formula, case, functional, remark, "shift of the vacuum level from the unmodified surface, relative to the potential deep in the slab [eV]"
"GaN (10-10) slab with every top Ga bonded to one OH and every top N to one H, plus 1.0 adsorbed HCl per nm²", simulation cell with a 0.99 nm² cross-section parallel to the surface, HSE06//r²SCAN+rVV10, "a rebuilt layer, which a real surface needn't reach", 0.06
rearranged clean β-Si3N4(0001) + 0.7 adsorbed HF per nm², simulation cell with a 1.50 nm² cross-section parallel to the surface, rev-vdW-DF2//r²SCAN+rVV10, -, -0.19
"diamond(111), with one H on each top C atom, after adsorbing 2.3 HF per nm²", simulation cell with a 0.88 nm² cross-section parallel to the surface, rev-vdW-DF2//r²SCAN+rVV10, "a rebuilt layer, which a real surface needn't reach; r2SCAN+rVV10 missed its lab check on level shifts", 0.87
"initially bare tetragonal SrTiO3(001), TiO2-ended, after replacing 2.5 O per nm² by S", 1.21 nm² cell, RPBE//r²SCAN+rVV10, "a rebuilt layer, which a real surface needn't reach", -0.06
"Ge(111), with one H on each top Ge atom, after adsorbing 9.6 H per nm²", 1.25 nm² cell, rev-vdW-DF2//r²SCAN+rVV10, "a rebuilt layer, which a real surface needn't reach; r2SCAN+rVV10 missed its lab check on level shifts", 0.00
"initially bare rutile TiO2(110), after replacing 1.7 O per nm² by S", simulation cell with a 1.15 nm² cross-section parallel to the surface, rev-vdW-DF2//r²SCAN+rVV10, sensitive to the slab's thickness, 0.16
"Si(111) slab with Br surface coverage of 7.8 atoms per square nanometre, built from the bare (2×2) surface with adatoms and rest atoms", simulation cell with a 1.53 nm² cross-section parallel to the surface, r²SCAN+rVV10, "a rebuilt layer, which a real surface needn't reach; this method missed its lab check on level shifts", 0.59
"a rearranged form of bare monoclinic ZrO2(001), after replacing 5.6 O per nm² by 2 F each", 1.07 nm² cell, rev-vdW-DF2//r²SCAN+rVV10, -, 0.75